Task: estimate the Boltzmann equation in r²SCAN result for NaLi2La7Fe2O16 (Cm) (temperature: 300).
Answer: mean width of the phonons, as a share of their frequency, at 300 K by the Boltzmann equation in r2SCAN 9.20 %

Q: What does Boltzmann equation in r²SCAN give for Cr$_{2}$Li$_{2}$O$_{7}$ (C2/c)?
A: The mean width of the phonons, as a share of their frequency, at 300 K by the Boltzmann equation in r2SCAN is 9.98 %.

Task: estimate the Boltzmann equation in r²SCAN result for anti-Ruddlesden-Popper Ca$_{4}$Sb$_{2}$O (I4/mmm).
Answer: mean width of the phonons, as a share of their frequency, at 300 K by the Boltzmann equation in r2SCAN 30.87 %

Q: What does Boltzmann equation in r²SCAN give for InHgCuTe$_{3}$ (C222$_{1}$) (temperature: 300)?
A: The mean width of the phonons, as a share of their frequency, at 300 K by the Boltzmann equation in r2SCAN is 3.25 % and the share of the lattice thermal conductivity that is tunnelling between modes at 300 K by the Boltzmann equation in r2SCAN is 5.84 %.